| formula | system | method | remark | result |
|---|---|---|---|---|
| α-cristobalite SiO2(101) with 4.9 single silanols per nm² | band of the rock of CH3 bonded to Si (mixed with the bend of OH bonded to Si; the highest in wavenumber of 3 such; 4 modes per cell) at the reacting site after the step O-H* + SiMe3(NMe2) → O-SiMe3* + HNMe2, 1.6 nm² cell | PBEsol | not checked against measurements; the product may have lower forms | per-cell infrared absorption intensity for light polarized normal to the surface 60 km/mol |
| Si(110) surface with all other sites capped by H | band of the scissor of SiH2 bonded to Ge and Si (one mode per cell) at the reacting site after the step Si2H6(g) → Si2H5* + H* (at two bonded surface atoms (bare Si and bare Ge)), 1.3 nm² per periodic cell | PBEsol | not checked against measurements; the product may have lower forms | per-cell infrared absorption intensity for light polarized normal to the surface 6.2 km/mol |
| hydroxylated (1̄11) surface of monoclinic HfO₂ with 2.3 terminal OH/nm² and 2.3 bridging OH/nm² | band of the skeletal bend at Si bonded to two C, N and O (2 modes per cell) at the reacting site after the step O-H* + SiMe2(NMe2)2 → O-SiMe2(NMe2)* + HNMe2, 1.3 nm² per periodic cell | PBEsol | not checked against measurements; the product may have lower forms; less sure, as it couples to atoms that were held | per-cell infrared absorption intensity for light polarized normal to the surface 1.3 km/mol |
| H-saturated Si₀.₅Ge₀.₅(100)-(2×1) with one H per dimerized surface atom | band of the bend of GeH bonded to Ge and two Si (2 modes per cell) at the reacting site before the step Si-H* + HfCl4 → Si-HfCl3* + HCl, 1.2 nm² per periodic cell | PBEsol | not checked against measurements; one random arrangement of the alloy | per-cell infrared absorption intensity for light polarized normal to the surface 0.2 km/mol |
| β-Si₃N₄(101̄0) functionalized with NH₂ at 4.5/nm² and NH at 4.5/nm² | band of the Si-N stretch of NH bonded to Hf and Si (one mode per cell) at the reacting site after the step N-H* + Hf(NMe2)4 → N-Hf(NMe2)3* + HNMe2, 1.3 nm² per periodic cell | PBEsol | not checked against measurements; the product may have lower forms; rough, from few k-points | IR intensity per cell summed over both in-plane directions 7.3 km/mol |
| clean Mo(110) | band of the wag of H bonded to Mo and Si (one mode per cell) at the reacting site before the step SiH3* → SiH2* + H* (earlier: SiH4 dissociates at its bond to H), 1.1 nm² per periodic cell | rev-vdW-DF2 | not checked against measurements | per-cell infrared absorption intensity for light polarized normal to the surface 0.0 km/mol |
| otherwise H-terminated Ge(001)-2×1 | band of the rock of BH2 bonded to two Ge (mixed with the twist of BH2 bonded to two Ge; one mode per cell) at the reacting site after the step B2H6(g) → BH3* + BH3(g) (at the two atoms of one dimer (bare Ge and bare Ge)), 2.6 nm² per periodic cell | rev-vdW-DF2 | not checked against measurements; the product may have lower forms | per-cell infrared absorption intensity for light polarized normal to the surface 0.0 km/mol |
| hydroxylated (0001) surface of α-Al₂O₃ at a bridging OH coverage of 15.3 nm⁻² | band of the O-H stretch of weakly hydrogen-bonded OH bonded to two Al (the lower in wavenumber of 2 such; one mode per cell) at the reacting site before the step O-SiMe3* + TiCl4 → O-TiCl3* + SiMe3Cl (earlier: SiMe3(NMe2) binds at O-H and loses NMe2 as HNMe2), 1.4 nm² per periodic cell | r2SCAN+rVV10 | not checked against measurements | per-cell infrared absorption intensity for light polarized normal to the surface 14 km/mol |
| amorphous InGaZnO4 with 6.9 OH per nm² | band of the wag of CH2 bonded to C and N (mixed with the umbrella of CH3 bonded to C; 2 modes per cell) at the reacting site before the step O-H* + O-SiH2(NEt2)* → (O)2SiH2* + HNEt2 (earlier: SiH2(NEt2)2 binds at O-H and loses NEt2 as HNEt2), 1.2 nm² cell | PBEsol | not checked against measurements; one small patch, and a learned potential made the glass | per-cell infrared absorption intensity for light polarized normal to the surface 9.6 km/mol |
| hydroxylated (001) surface of monoclinic ZrO₂ with 7.5 bridging OH groups per nm² | band of the O-H stretch of hydrogen-bonded OH bonded to two Zr (one mode per cell) at the reacting site after the step O-H* + HfCl4 → O-HfCl3* + HCl, 1.1 nm² per periodic cell | PBEsol | not checked against measurements; the product may have lower forms; rough, from few k-points | IR intensity per cell summed over both in-plane directions 2600 km/mol |
| clean Ru(0001) | band of the C-H stretch of CH bonded to two C and Co (5 modes per cell) at the reacting site after the step CoCp(CO)2 → Co(C5H5)(CO)* + CO*, 1.0 nm² per periodic cell | PBEsol | not checked against measurements; the product may have lower forms | per-cell infrared absorption intensity for light polarized normal to the surface 0.3 km/mol |